Computed values

- BrPPd2 (P-4m2, tetragonal): HSE theoretical band gap 0.00 eV